PBEsol on HSE06 geometries gives the (Cd_Ga + Mn_Ga) complex in gallium nitride (charge +1, spin 1, about Cs symmetry, nucleus: Mn with 4 N at 1.74 to 1.83 Å, part of the defect and with the most spin) (remark: not checked against measurements) a quadrupole coupling eQVzz/h of ⁵⁵Mn of 12.7 MHz.